Calculated properties

Compound, Space group, Case, Method, Energy relative to the unstrained structure [meV/atom], Average in-plane stress (σxx + σyy)/2 (tensile > 0) [GPa]
ordered CdSe0.75Te0.25, No. 8, (100) in-plane biaxial strain of -1.2%, DFT (PBEsol), 2.422, -0.969
Cd2GeSiN4, No. 121, (001) in-plane biaxial strain of +3%, PET-OMAD-S (machine-learned potential), 16.13, 6.719
MgGeO3, No. 146, (0001) in-plane biaxial strain of -1.2%, DFT (PBEsol), 3.908, -5.143
W2TiS5Te, No. 8, (001) in-plane biaxial strain of -0.5%, rev-vdW-DF2, 0.348, -0.575